Calculated properties

Calculations on a (11-20)-oriented surface of rhombohedral lanthanum nickel zinc oxide (La2NiZnO6) in R-3 (film thickness 8.2 Å) with hybrid DFT (HSE06) yield an electron affinity of 5.39 eV.
Calculations on a (001)-oriented surface of orthorhombic magnesium zinc sulfide (MgZnS2) in Pnma (film thickness 20.6 Å) with DFT (r2SCAN) yield an electron affinity of 3.09 eV.
Calculations on the (100) monoclinic Ga4AlN3P2 surface in C2 (film thickness 3.8 Å) with optB88-vdW yield an electron affinity of 4.74 eV.
Calculations on a sheet of triclinic PdSe6I2 in P-1 (thickness of 3 layers) with rVV10 yield an electron affinity of 4.93 eV.